Computed values

Compound & Case & Functional & Length of the Ni–Cl bond that is cleaved in the reaction [Å] & Ni-Cl Mayer bond order (bond broken by the reaction) & Length of the Al–I bond that is cleaved in the reaction [Å] & Al-I Mayer bond order (bond broken by the reaction) & Ni–I separation for the bond created by the reaction [Å] & Nickel-iodine bond order from Mayer analysis for the bond that the reaction forms \\
\hline
product complex of the gas-phase ligand exchange Ni(tmeda)Cl2 + AlI3 → Ni(tmeda)ClI + AlClI2 & triplet; tmeda: tetramethylethylenediamine & ωB97X-D3(BJ) & 2.49 & 0.36 & 4.89 & 0.00 & 2.55 & 0.90 \\